Calculated properties

HgCd$_2$MgTe$_4$ (I$\bar{4}$), P$_{\mathrm{Te}}$ defect, 1 out of 16 by HSE06 (remark: doubtful: the cells may be in different spin or electronic states, so their differences needn't come from the stated change) -> calculated largest energy gap near the Fermi level 1.476 eV
Zn$_2$GeSi$_2$O$_8$ (C2/m) by SOGGA11-X -> calculated largest energy gap near the Fermi level 6.913 eV, calculated HOMO-LUMO gap 6.913 eV
perovskite TiYO$_3$, Mo$_{\mathrm{Ti}}$ defect, 1 out of 8 by PBE0-1/3 (remark: doubtful) -> calculated largest energy gap near the Fermi level 3.957 eV; vs measured: undoped TiYO3 (perovskite, Pnma): band gap = 1.0 eV (Mott insulator)
PtSi$_3$P$_2$ (P1), Sb$_{\mathrm{Si}}$ defect (site 3 of 6), 1 out of 24 by HSE06 -> calculated largest energy gap near the Fermi level 0.911 eV, calculated HOMO-LUMO gap 0.000 eV
Ga$_6$InP$_5$As$_2$ (R3m) by r2SCANh -> calculated largest energy gap near the Fermi level 1.372 eV, calculated HOMO-LUMO gap 1.372 eV
GaSc$_6$YN$_8$ (Pmm2), neutral Y$_{\mathrm{Sc}}$ defect (site 5 of 6), supercell size: 32 atoms by HSE06 (remark: doubtful: the cells may differ in a second way, such as a distortion that only some of them made, so their differences needn't come from the stated change) -> calculated largest energy gap near the Fermi level 1.240 eV, calculated HOMO-LUMO gap 1.240 eV
InScY$_6$N$_8$ (P2/m), La$_{\mathrm{Y}}$ defect (site 1 of 4), 1 out of 12 by r2SCAN -> calculated largest energy gap near the Fermi level 0.905 eV, calculated HOMO-LUMO gap 0.905 eV
Sc2GaAl2N5 (R3m), Ge substituting for Al (site 2 of 2), 1 in 8 by r2SCAN+rVV10 -> calculated largest energy gap near the Fermi level 1.546 eV, calculated HOMO-LUMO gap 0.000 eV
MoLiS$_2$ (P$\bar{1}$), Cl$_{\mathrm{S}}$ defect (site 3 of 4), 1 out of 24 by HSE06 -> calculated largest energy gap near the Fermi level 1.069 eV, calculated HOMO-LUMO gap 0.000 eV
HfAt4 (P-1), neutral Hf vacancy, 30-atom cell by r2SCAN+D3(BJ) -> calculated largest energy gap near the Fermi level 0.963 eV, calculated HOMO-LUMO gap 0.963 eV
cation-ordered rocksalt NbLi$_3$O$_4$, Sn$_{\mathrm{Nb}}$ defect, 1 out of 4 by DD-r2SCANH -> calculated largest energy gap near the Fermi level 5.240 eV, calculated HOMO-LUMO gap 0.000 eV, total magnetic moment per cell 1 Bohr magnetons, largest atomic spin magnetic moment 0.255 Bohr magnetons
SrAcO2I (I4mm), Cl substituting for I, 11.1% Cl by RS-DDH -> calculated largest energy gap near the Fermi level 5.000 eV, calculated HOMO-LUMO gap 5.000 eV
Ba$_3$As$_2$O$_8$ (R$\bar{3}$m), H$_{\mathrm{O}}$ defect (2-fold site), 1 out of 16 by HSE06 -> calculated largest energy gap near the Fermi level 2.225 eV, calculated HOMO-LUMO gap 1.835 eV, total magnetic moment per cell 1 Bohr magnetons
BaV2F6 (P-31m), neutral F vacancy, 27-atom cell by HSE06 (remark: not the ground state) -> calculated largest energy gap near the Fermi level 2.244 eV, calculated HOMO-LUMO gap 2.244 eV, total magnetic moment per cell 19 Bohr magnetons, largest atomic spin magnetic moment 2.500 Bohr magnetons
GaIn$_3$P$_3$As (Amm2), Zn$_{\mathrm{Ga}}$ defect, 1 out of 4 by HSE06 -> calculated largest energy gap near the Fermi level 1.226 eV, calculated HOMO-LUMO gap 0.000 eV
Zn$_5$CdO$_6$ (C222), S$_{\mathrm{O}}$ defect (next to 1 Cd and 3 Zn), 1 out of 12 by DD-RSH-CAM -> calculated largest energy gap near the Fermi level 2.705 eV, calculated HOMO-LUMO gap 2.705 eV